First-principles data

alpha-quartz silicon dioxide, arsenic–zirconium defect pair (As_Si–Zr_Si), charge 0, spin 1/2, about C1 symmetry, nucleus: O with 2 Si at 1.62 to 1.63 Å, 4.22 Å from the atom with the most spin / HSE06 (remark: this charge is never the stable one) / smallest-magnitude principal value of the ¹⁷O hyperfine tensor -1.06 MHz / principal component of A(¹⁷O) with the second-largest magnitude -1.10 MHz / ¹⁷O principal hyperfine coupling constant (largest in magnitude) -9.17 MHz / core-polarization contribution to the ¹⁷O isotropic hyperfine coupling constant 2.08 MHz
pristine (001) facet of monoclinic-phase HfO2, ordered monolayer of the sulfonic acid C6H6O3S (R-SO3H → RSO3* + H*, R = phenyl, H* on a surface anion), 2.53 molecules/nm², 2 per cell / optB88-vdW on rev-vdW-DF2 geometries (remark: not checked against measurements; the surface may rebuild to a lower form; includes a rearrangement of the surface) / ΔE_rxn per molecule (vs uncoated surface + gas, negative if favourable) -3.34 eV